First-principles data

1. NiSi in Pnma: RPBE + defect scattering theory (remark: not checked against measurements; this defect holds the excess only above a site fraction of about 5e-08 at 400 °C) residual resistivity per at.% excess Ni in the dilute limit, with Ni_Si antisite defects 10.2 uOhm cm
2. Ni3Si in Pm-3m: r2SCAN + defect scattering theory (remark: not checked against measurements; it's magnetic in only some functionals) residual resistivity per at.% excess Ni in the dilute limit, with Ni_Si antisite defects 61.1 uOhm cm